Computed values

crystal; symmetry; experiment; theory; remark; ΔHf [eV atom⁻¹]
V5Al; Cmmm; -; rMS-RPBEl; -; -0.11
V2MoSi; Ama2; -; SG4; -; -0.57
ordered Rb0.5Cs0.5ScSe2; P-6m2; -; vdW-DF3-opt2; doubtful: it includes the strain energy of another functional's geometry; -1.66
K2BeO2; I4/mmm; -; PBEsol+D3(BJ); -; -1.80
K2TiRuO6; Amm2; -; MACE-MPA-0 (machine-learned potential); -; -1.93
Rh3Zn2In; P4/mmm; -; hybrid DFT (HSE06); doubtful: it includes the strain energy of another functional's geometry; -0.60
Cu2InGaSe3S; P1; -; DFT-LDA; -; -0.50
NaCd2GaSe2S2; Fmm2; -; DFT (PBEsol); -; -0.74
ordered Mg0.25Hg0.75O; P-43m; -; GAM; -; -0.59
TiNbFe; Imma; -; hybrid DFT (HSE06); -; 0.36
ZrTiLiIn; P4mm; -; hybrid DFT (HSE06); doubtful: it includes the strain energy of another functional's geometry; 0.05
Ca2P2O7; C2/m; Ca2P2O7 (phase not stated): formation enthalpy = -3.1408 eV/atom (298 K); DFT (PBEsol); -; -2.83
K4AuBr2Cl; P2/m; -; optB88-vdW; doubtful: it includes the strain energy of another functional's geometry; -1.66
AlCo3Pt2; P2/m; -; DFT (PBEsol); -; -0.20
LaAgPt2Al2; Cccm; -; PBEsol+SOC; doubtful: it includes the strain energy of another functional's geometry; -0.78
Ga2Al4P3As3; P3m1; -; mBEEF; -; -0.60